First-principles data

Q: What does TASK give for interstitial H near the interface of SiO2 on Si0.5Ge0.5(001) strained to Si (2.1 Å into the Si0.5Ge0.5 from interface 1, bonded to 2 Si at charge +1, bonded to 1 Si at charge -1) (remark: one site in one model; a metastable level in HSE06; includes a wider rearrangement of the stack; the same calculation in HSE06 missed its lab check)?
A: The trap energy E_T − E_V for the +1/0 transition, with respect to the Si0.5Ge0.5 valence band is 0.25 eV.